Q: What does optB88-vdW//rev-vdW-DF2 give for the reaction Mo(CH2CHCH2)* → Mo(CH2CCH2)* + H* on Mo(321) (remark: the same calculation in rev-vdW-DF2 missed its lab check)?
A: The transition-state energy relative to the adsorbed reactant is 0.87 eV.

Task: estimate the rev-vdW-DF2 result for Si–hfac bond cleavage on Ru(0001) (SiOC(CF<sub>3</sub>)(CHC(CF<sub>3</sub>)(O))* → hfac* + Si*) (hfac: hexafluoroacetylacetonate) (remark: this method missed its lab check).
Answer: transition-state energy relative to the adsorbed reactant 0.47 eV